DFT results

We ran r²SCAN on MnPt2Cu6 (C2/m) and found that its magnetic moment is 0.00 μB per atom.
We ran r²SCAN on monoclinic La₆Ge₂C (#14) and found that its magnetic moment is 0.42 μB per atom.
When monoclinic V₃SrO₈ (#12) is calculated with r2SCAN+U, the magnetic moment is 0.08 μB per atom.
When La4MgAg (P4/mmm) is calculated with r²SCAN, the magnetic moment is 0.29 μB per atom.
When Pu2O2Te (I4/mmm) is calculated with r²SCAN, the magnetic moment is 2.00 μB per atom.
When Ba3Fe2O5Te (P4/mmm) is calculated with r²SCAN, the magnetic moment is 0.00 μB per atom.
We ran r2SCAN+U on Mn2Pt2O7 (Fd-3m) and found that its magnetic moment is 0.73 μB per atom.
When monoclinic OsRb₂Br₄Cl₂ (#12) is calculated with r2SCAN+rVV10, the magnetic moment is 0.00 μB per atom.
We ran r²SCAN on hexagonal InCuTi (#194) and found that its magnetic moment is 0.00 μB per atom.
When Ba4BiSe2 (I41/amd) is calculated with r2SCAN+rVV10, the magnetic moment is 0.13 μB per atom.
When orthorhombic RuTaS₄ (#31) is calculated with r2SCAN+rVV10, the magnetic moment is 0.00 μB per atom.
When V6Rh5Pd (Pm) is calculated with r²SCAN, the magnetic moment is 0.02 μB per atom.
We ran r²SCAN on VNi4Zn (C2/m) and found that its magnetic moment is 0.00 μB per atom.
When orthorhombic Mn₂Cu₃Sr₄O₄Se₄ (#21) is calculated with r²SCAN, the magnetic moment is 0.00 μB per atom.
When BaSr2CaNi (P4/mmm) is calculated with r²SCAN, the magnetic moment is 0.09 μB per atom.
We ran r²SCAN on tetragonal Ag₂ZrY₃ (#123) and found that its magnetic moment is 0.00 μB per atom.
We ran r²SCAN on orthorhombic PtV₂Nb (#40) and found that its magnetic moment is 0.00 μB per atom.
When trigonal Ga₂Pt₂MnTi (#164) is calculated with r²SCAN, the magnetic moment is 0.45 μB per atom.
When monoclinic TaCs₂I₄Br₂ (#12) is calculated with r2SCAN+rVV10, the magnetic moment is 0.00 μB per atom.
We ran r²SCAN on tetragonal InTiCo₂ (#123) and found that its magnetic moment is 0.00 μB per atom.
We ran r2SCAN+U on cubic Cr₄Co₃LaO₁₂ (#204) and found that its magnetic moment is 0.00 μB per atom.
When tetragonal CoFeScB₂ (#119) is calculated with r²SCAN, the magnetic moment is 0.53 μB per atom.
We ran r2SCAN+U+rVV10 on PbFe2Cl6 (C2/c) and found that its magnetic moment is 0.00 μB per atom.
When monoclinic Am₂TlF₈ (#12) is calculated with r²SCAN, the magnetic moment is 0.00 μB per atom.